PET-OMat-S (machine-learned potential) run on Y2PdTe (space group R3m) finished: bulk modulus K = 61 GPa